With GGA-PBE, we obtain for cubic PbTiO3 [Pm-3m] (started as Pm-3m) a total energy with respect to the P4mm structure of 38.54 meV atom⁻¹.
Calculations on rhombohedral barium metatitanate [#160] with revPBE (remark: doubtful: it includes the strain energy of another functional's geometry) yield a total energy with respect to the P4mm structure of -3.62 meV atom⁻¹.
Calculations on cubic PbZrO3 [Pm-3m] (started as Pmmm) with GGA-PBEsol yield a total energy with respect to the P4mm structure of 36.86 meV atom⁻¹.